Within DFT-r2SCAN, YThP₂ (No. 166) is found to have a mass per unit volume of 6.60 g/cm3, a decomposition energy (negative if stable) of 6 meV/atom, an E_coh of 6.02 eV atom⁻¹ and a Fermi-level density of states of 0.35 per eV per atom.

Pd5B2 (C2/c) was studied in DFT-r2SCAN, where its mass per unit volume equals 10.58 g/cm3, its decomposition energy (negative if stable) equals 8 meV/atom, its E_coh equals 4.96 eV atom⁻¹ and its Fermi-level density of states equals 0.31 per eV per atom. In the lab, it shows a density of 10.684 g/cm³ (X-ray).

Within r2SCAN+rVV10, KGa2I3Br4 (P1) is found to have a mass per unit volume of 4.00 g/cm3 and an E_coh of 2.73 eV atom⁻¹.

Within DFT-r2SCAN, YTaC2 (R-3m) is found to have a mass per unit volume of 9.28 g/cm3, a decomposition energy (negative if stable) of -13 meV/atom, an E_coh of 7.46 eV atom⁻¹ and a Fermi-level density of states of 0.14 per eV per atom.

HfIr₂B₂C (No. 139) was studied in DFT-r2SCAN, where its mass per unit volume equals 13.84 g/cm3, its decomposition energy (negative if stable) equals 296 meV/atom, its E_coh equals 7.14 eV atom⁻¹ and its Fermi-level density of states equals 0.18 per eV per atom.

Mo2CClF (P3m1) was studied in vdW-DF-cx, where its mass per unit volume equals 5.98 g/cm3 and its decomposition energy (negative if stable) equals 211 meV/atom.

Ba₃Ta₂S₈ (No. 10) was studied in r2SCAN+rVV10, where its mass per unit volume equals 5.25 g/cm3, its decomposition energy (negative if stable) equals -31 meV/atom and its E_coh equals 5.52 eV atom⁻¹.

Within DFT-r2SCAN, CaHg3 (Pm-3m) is found to have a mass per unit volume of 10.65 g/cm3, a decomposition energy (negative if stable) of 28 meV/atom, an E_coh of 1.28 eV atom⁻¹ and a Fermi-level density of states of 0.45 per eV per atom.

Within r2SCAN+rVV10, LiAgI₂ (No. 33) is found to have a mass per unit volume of 4.61 g/cm3 and an E_coh of 2.73 eV atom⁻¹.

Within DFT-r2SCAN, Cr2TiSe4 (C2/m) is found to have a mass per unit volume of 5.46 g/cm3, a decomposition energy (negative if stable) of -3 meV/atom, an E_coh of 4.12 eV atom⁻¹ and a Fermi-level density of states of 0.11 per eV per atom.

Within DFT-r2SCAN, lutetium disilicide (No. 63) is found to have a mass per unit volume of 6.92 g/cm3, a decomposition energy (negative if stable) of 75 meV/atom, an E_coh of 5.05 eV atom⁻¹ and a Fermi-level density of states of 0.37 per eV per atom. When LuSi2 (phase not stated) is measured, the density is 7.8 g/cm³ (X-ray).

Within DFT-r2SCAN, OsRhAl₂ (No. 123) is found to have a mass per unit volume of 10.81 g/cm3, a decomposition energy (negative if stable) of 8 meV/atom, an E_coh of 6.01 eV atom⁻¹ and a Fermi-level density of states of 0.46 per eV per atom.